Within DFT-PBEsol, K-site Rb in KO4Br (I41/a) (1 in 4) is found to have a substitution energy of 0.00 eV.
Within SCAN, substitutional palladium on the cobalt site (PdCo) in Heusler TiCo2Sn (1 of 16 replaced) (remark: doubtful: it includes the strain energy of another functional's geometry) is found to have a substitution energy of -0.33 eV.